Calculated properties

With r2SCAN+rVV10, we obtain for polar orthorhombic ZrO$_2$ (space group 29) with cation-site Lu at 6.25% and compensating O vacancies on 1.56% of the O sublattice (in-plane lattice fixed to the polar phase's (001) plane at 0% biaxial strain, most stable orientation of this phase, one Zr$_{30}$Lu$_2$O$_{63}$ special quasirandom structure) an effective coordination number of Lu of 6.3, a mean bond length of Lu of 2.219 Å, an effective coordination number of Zr of 6.7, a mean bond length of Zr of 2.144 Å, an effective coordination number of O of 3.4 and a mean bond length of O of 2.146 Å.